{"formula": "HfSeO", "case": "sheet, +2% biaxial strain in its plane", "xc": "r2SCAN meta-GGA", "remark": "doubtful", "EA [eV]": 2.18}
{"formula": "BaSnO2", "case": "isolated sheet", "xc": "DFT (PBEsol)", "remark": "doubtful", "EA [eV]": 2.92}